First-principles data

compound; symmetry; system; theory; remark; result
NaGaSe2; I-42d; -; r²SCAN; -; atomic volume 26.4 A^3/atom
cubic RuCuAl6; #225; -; r²SCAN; -; "density 4.760 g cm⁻³; mean nearest-neighbour distance 2.721 Å; lattice parameter a 7.695 Å; average distance from the Ru site to its 12 nearest neighbors 2.721 Å"
In2AlN2As; P3m1; on the lattice of In2AlN2P; r²SCAN; -; min. optical phonon freq. at Γ (imag. as negative) 16.41 cm^-1
trigonal CsSiO6I; #149; -; PBE0+SOC; -; computed band gap 5.70 eV
tetragonal GaAl6P7; #119; -; HSE06; -; computed direct gap E_g,dir 2.339 eV
tetragonal CaCu2Zn2B; #123; keeping the CaRu2Zn2B lattice; LDA; -; density of electronic states g(E) within roughly 0.2 eV on either side of the Fermi level 0.276 states/eV per atom
orthorhombic ordered Mg0.75Hg0.25O; #47; -; HSE06; -; atomic volume 10.8 A^3/atom
trigonal ordered ZnS0.25Se0.75; #156; under an applied pressure of 1.5 GPa; Stillinger-Weber (force field); without LO-TO splitting; top zone-centre optical mode 448 cm^-1
Ca2Pt3Si; R-3m; -; HSE06; -; ΔH_f -1.08 eV atom⁻¹
CuBi2F8; C2/m; -; HSE06; -; ΔH_f -2.27 eV atom⁻¹
cubic ordered La3Sn0.5Si0.5C; #225; -; HISS; -; computed band gap 0.00 eV
ZrSc3In2Al2; I4mm; -; PBEsol; -; ΔH_f -0.46 eV atom⁻¹
Sr2AlNbO6; I4/m; +2.4% uniaxial strain along [110], other dimensions held; r²SCAN; doubtful; "mean clamped-ion dielectric constant 4.235; directionally averaged long-wavelength refractive index 2.058"
rhombohedral LiTlO; #166; -; rev-vdW-DF2; -; bulk modulus 34 GPa
cubic cobalt mononitride (CoN); #216; -; PET-OMat-S (machine-learned potential); -; atomic volume 9.6 A^3/atom
orthorhombic LiZrNO; #59; -; SevenNet-l3i5+D3(BJ) (machine-learned potential); -; min. optical phonon freq. at Γ (imag. as negative) 98.75 cm^-1